r2SCAN+rVV10 predicts that the etch step F2(g) → F (on a further Si) + F (on the site's neighbour Si and the site's own Sn), with the surface's Si-Sn (the named bond) parted (the first reaction of F2 near the Sn-Si back bond of (*Si)2SnF2; once the site has reacted with 1 F2; Sn in place of the reacting Si atom) on F-terminated Si(100)-(2×1) (one F per dimer atom) (1.18 nm² cell) (remark: the saddle may be that of another motion) has a scissile F–F bond length in the transition-state geometry of 1.41 Å.